Calculated properties

[LAK on r²SCAN geometries] In-Ga-Zn oxide (amorphous, 1:3:6 metal atomic ratio), Zn atom (neighbours O at 1.95, 1.97, 2.00 and 2.12 Å; nearest metal Zn at 2.82 Å; 4.72 Å from the defect) at an O vacancy holding one H (charge 0; as H on metal; the missing O was bonded to 1 In, 2 Ga and 1 Zn; nearest metals Zn at 1.7 Å, Ga at 1.9 Å, Ga at 2.3 Å, In at 2.7 Å and Ga at 3.2 Å) (remark: not checked against measurements; a learned potential made the glass; it may ionize in a larger cell; the isotropic part lacks core polarization; this form is never the stable one in HSE06): contact hyperfine coupling to the Zn-67 nucleus = 29.2 MHz, principal ⁶⁷Zn HFCC (smallest in magnitude) = 23.6 MHz, principal value of A(⁶⁷Zn) with the second-largest magnitude = 25.6 MHz, principal value of A(⁶⁷Zn) with the largest magnitude = 38.5 MHz
[LAK on r²SCAN geometries] In-Ga-Zn oxide (amorphous, 1:1:4 metal atomic ratio), Zn atom (neighbours O at 1.91, 1.92, 2.06 and 2.06 Å; nearest metal Ga at 2.86 Å; 6.32 Å from the defect) at an O vacancy holding one H (charge 0; as H on metal; the missing O was bonded to 2 Ga and 2 Zn; nearest metals Ga at 1.8 Å, Zn at 1.8 Å, Zn at 2.5 Å, Ga at 2.6 Å and Zn at 3.3 Å) (remark: not checked against measurements; a learned potential made the glass; it may ionize in a larger cell; the isotropic part lacks core polarization; this form is never the stable one in HSE06): contact hyperfine coupling to the Zn-67 nucleus = 14.5 MHz, principal ⁶⁷Zn HFCC (smallest in magnitude) = 14.0 MHz, principal value of A(⁶⁷Zn) with the second-largest magnitude = 14.2 MHz, principal value of A(⁶⁷Zn) with the largest magnitude = 15.4 MHz